{"compound": "Ca2Mg5Y(100) surface", "space_group": "#139", "system": "5.3 Å film", "method": "PBEsol", "WF [eV]": 3.3}